Simulation summary

Crystal & Space group & Method & Remark & Relative total energy (Fddd phase taken as zero) [meV atom⁻¹] \\
\hline
cubic TiSi₂ & Fm3̄m & DFT-PBE & doubtful: it includes the strain energy of another functional's geometry & 707.0 \\
cubic TaSi₂ & Fm3̄m & DFT (LDA) & doubtful: it includes the strain energy of another functional's geometry & 924.8 \\
tetragonal SiO₂ & I4₁/amd & DFT-PBE & - & 224.5 \\
cubic HfSi₂ & Fm3̄m & WC & doubtful: it includes the strain energy of another functional's geometry & 798.5 \\